Simulation summary

| crystal | symmetry | case | functional | result |
|---|---|---|---|---|
| Al₂AuFe | P4/mmm | 197Au Mössbauer effect | r2SCAN | QS(Au) 1.95 mm/s; electric field gradient Vzz at Au 18.4 ×10²¹ V/m²; electric field gradient asymmetry η at the gold nucleus 0.00 |
| Ir₂NiSe₄ | Fd3̄m | 193Ir Mössbauer effect | r2SCAN | QS(Ir) -1.15 mm/s; electric field gradient Vzz at Ir -7.48 ×10²¹ V/m²; electric field gradient asymmetry η at the iridium nucleus 0.00 |
| AuBRh₃ | R3̄m | 197Au Mössbauer effect | r2SCAN | QS(Au) 0.88 mm/s; electric field gradient Vzz at Au 8.29 ×10²¹ V/m²; electric field gradient asymmetry η at the gold nucleus 0.00 |
| AuHf₂W | P4/mmm | 197Au Mössbauer effect | r2SCAN | QS(Au) -2.39 mm/s; electric field gradient Vzz at Au -22.5 ×10²¹ V/m²; electric field gradient asymmetry η at the gold nucleus 0.00 |
| IrNi₃Si₂ | Pmc2₁ | 193Ir Mössbauer effect | r2SCAN | QS(Ir) 0.31 mm/s; electric field gradient Vzz at Ir 1.74 ×10²¹ V/m²; electric field gradient asymmetry η at the iridium nucleus 0.95 |
| Y2RuAuAl4 | Amm2 | 197Au Mössbauer spectrum | r2SCAN | QS(Au) 2.11 mm/s; electric field gradient Vzz at Au 19.9 ×10²¹ V/m²; electric field gradient asymmetry η at the gold nucleus 0.05 |
| YIrAl5 | P4/mmm | 193Ir Mössbauer spectrum | r2SCAN | QS(Ir) 0.96 mm/s; electric field gradient Vzz at Ir 6.23 ×10²¹ V/m²; electric field gradient asymmetry η at the iridium nucleus 0.00 |
| AuKS | Cmcm | 197Au Mössbauer effect | r2SCAN+rVV10 | QS(Au) -5.74 mm/s; electric field gradient Vzz at Au -54.1 ×10²¹ V/m²; electric field gradient asymmetry η at the gold nucleus 0.06 |
| AuRhTa₂ | P4mm | 197Au Mössbauer effect | r2SCAN | QS(Au) -1.17 mm/s; electric field gradient Vzz at Au -11.0 ×10²¹ V/m²; electric field gradient asymmetry η at the gold nucleus 0.00 |
| AlIr₂Zr | P4/mmm | 193Ir Mössbauer effect | r2SCAN | QS(Ir) -0.68 mm/s; electric field gradient Vzz at Ir -4.39 ×10²¹ V/m²; electric field gradient asymmetry η at the iridium nucleus 0.00 |
| CrNi14Ir | Amm2 | 193Ir Mössbauer spectrum | r2SCAN | QS(Ir) 1.68 mm/s; electric field gradient Vzz at Ir 10.8 ×10²¹ V/m²; electric field gradient asymmetry η at the iridium nucleus 0.18 |
| AuGeZr | Pnma | 197Au Mössbauer effect | r2SCAN | QS(Au) 1.00 mm/s; electric field gradient Vzz at Au 9.07 ×10²¹ V/m²; electric field gradient asymmetry η at the gold nucleus 0.49 |
| AlAuSn | P4/nmm | 197Au Mössbauer effect | r2SCAN | QS(Au) -1.03 mm/s; electric field gradient Vzz at Au -9.71 ×10²¹ V/m²; electric field gradient asymmetry η at the gold nucleus 0.00 |
| In₈IrSr₂ | P4/mmm | 193Ir Mössbauer effect | r2SCAN | QS(Ir) -0.09 mm/s; electric field gradient Vzz at Ir -0.59 ×10²¹ V/m²; electric field gradient asymmetry η at the iridium nucleus 0.00 |
| Zr3Au2Al | Fd-3m | 197Au Mössbauer spectrum | r2SCAN | QS(Au) 1.41 mm/s; electric field gradient Vzz at Au 13.3 ×10²¹ V/m²; electric field gradient asymmetry η at the gold nucleus 0.00 |
| Au₂BiY₅ | I4/mcm | 197Au Mössbauer effect | r2SCAN | QS(Au) -2.17 mm/s; electric field gradient Vzz at Au -19.3 ×10²¹ V/m²; electric field gradient asymmetry η at the gold nucleus 0.61 |
| Ag₄Au₄Ge | I4/mmm | 197Au Mössbauer effect | r2SCAN | QS(Au) -0.32 mm/s; electric field gradient Vzz at Au -2.99 ×10²¹ V/m²; electric field gradient asymmetry η at the gold nucleus 0.14 |
| Ir₃Ru₄ | P6₃/m | 193Ir Mössbauer effect | r2SCAN | QS(Ir) 0.16 mm/s; electric field gradient Vzz at Ir 0.97 ×10²¹ V/m²; electric field gradient asymmetry η at the iridium nucleus 0.66 |
| IrRu₂W | Amm2 | 193Ir Mössbauer effect | r2SCAN | QS(Ir) -1.53 mm/s; electric field gradient Vzz at Ir -9.87 ×10²¹ V/m²; electric field gradient asymmetry η at the iridium nucleus 0.18 |
| Ba₂IrN₂Rh | Pmmm | 193Ir Mössbauer effect | r2SCAN | QS(Ir) -8.89 mm/s; electric field gradient Vzz at Ir -57.6 ×10²¹ V/m²; electric field gradient asymmetry η at the iridium nucleus 0.09 |
| As₈AuPt₃ | R3̄ | 197Au Mössbauer effect | r2SCAN | QS(Au) -0.11 mm/s; electric field gradient Vzz at Au -1.02 ×10²¹ V/m²; electric field gradient asymmetry η at the gold nucleus 0.00 |
| As₄IrPt₃Sr₂ | P4̄m2 | 193Ir Mössbauer effect | r2SCAN | QS(Ir) -1.25 mm/s; electric field gradient Vzz at Ir -8.07 ×10²¹ V/m²; electric field gradient asymmetry η at the iridium nucleus 0.00 |
| Ga₄IrPt₃Y₂ | P4̄m2 | 193Ir Mössbauer effect | r2SCAN | QS(Ir) 1.16 mm/s; electric field gradient Vzz at Ir 7.50 ×10²¹ V/m²; electric field gradient asymmetry η at the iridium nucleus 0.00 |
| AgAuBa₂Sb₂ | P6̄m2 | 197Au Mössbauer effect | r2SCAN+rVV10 | QS(Au) 4.39 mm/s; electric field gradient Vzz at Au 41.4 ×10²¹ V/m²; electric field gradient asymmetry η at the gold nucleus 0.00 |
| Al₅AuFe₄ | P4/mmm | 197Au Mössbauer effect | r2SCAN | QS(Au) -0.93 mm/s; electric field gradient Vzz at Au -8.80 ×10²¹ V/m²; electric field gradient asymmetry η at the gold nucleus 0.00 |
| AuCsS | Cmcm | 197Au Mössbauer effect | r2SCAN+rVV10 | QS(Au) -5.97 mm/s; electric field gradient Vzz at Au -56.2 ×10²¹ V/m²; electric field gradient asymmetry η at the gold nucleus 0.10 |
| AuLa₄Pd₃ | Pmm2 | 197Au Mössbauer effect | r2SCAN | QS(Au) 1.89 mm/s; electric field gradient Vzz at Au 17.8 ×10²¹ V/m²; electric field gradient asymmetry η at the gold nucleus 0.03 |
| Ge₂IrZr | Immm | 193Ir Mössbauer effect | r2SCAN | QS(Ir) 0.89 mm/s; electric field gradient Vzz at Ir 5.18 ×10²¹ V/m²; electric field gradient asymmetry η at the iridium nucleus 0.85 |
| AuBa₂Ga₃Ge₄ | P4̄m2 | 197Au Mössbauer effect | r2SCAN | QS(Au) -0.61 mm/s; electric field gradient Vzz at Au -5.78 ×10²¹ V/m²; electric field gradient asymmetry η at the gold nucleus 0.00 |
| GaIrPdSnSr | P4/nmm | 193Ir Mössbauer effect | r2SCAN | QS(Ir) 0.73 mm/s; electric field gradient Vzz at Ir 4.71 ×10²¹ V/m²; electric field gradient asymmetry η at the iridium nucleus 0.00 |
| AuSc₂Zn₁₆ | R3m | 197Au Mössbauer effect | r2SCAN | QS(Au) -0.51 mm/s; electric field gradient Vzz at Au -4.84 ×10²¹ V/m²; electric field gradient asymmetry η at the gold nucleus 0.00 |
| CsAuPuTe3 | P21/m | 197Au Mössbauer spectrum | r2SCAN+rVV10 | QS(Au) 0.92 mm/s; electric field gradient Vzz at Au 7.94 ×10²¹ V/m²; electric field gradient asymmetry η at the gold nucleus 0.78 |